First-principles data

GGA-PBE predicts that V2Be (space group I4/mmm, no. 139) has a mean atomic volume of 11.8 Å3/atom.
r²SCAN+rVV10 gives Rb2CdCr2O8·2H2O (space group P-1, no. 2) a crystal density of 3.60 g cm⁻³, a signed distance to the hull of all other phases (positive above) of -16 meV atom⁻¹ and a cohesive energy (E_coh) of 4.25 eV/atom.